Simulation summary

With DFT-r2SCAN, we obtain for Ir12Ni3Ru in Immm a mean distance from Ru to its 12 nearest neighbours of 2.685 Å.

Calculations on RuPt3Cu2Al2 in Fmmm with DFT-r2SCAN yield a mean distance from Ru to its 12 nearest neighbours of 2.732 Å.

Calculations on Ti2Ta2Co3RuAl8 in Fmm2 with DFT-r2SCAN yield a mean distance from Ru to its 12 nearest neighbours of 2.628 Å.

Calculations on CrRu3Pt2 in Pm with DFT-r2SCAN yield a mean distance from Ru to its 12 nearest neighbours of 2.685 Å and a mean distance from Pt to its 12 nearest neighbours of 2.700 Å.

With DFT-PBEsol, we obtain for Co2RuNiCu3 in Amm2 a mean distance from Ru to its 12 nearest neighbours of 2.510 Å.

Calculations on NiCu6Ru2 in Immm with DFT-r2SCAN yield a mean distance from Ru to its 12 nearest neighbours of 2.587 Å.

Calculations on Ru3Pd4 in C2/m with DFT-r2SCAN yield a mean distance from Ru to its 12 nearest neighbours of 2.702 Å.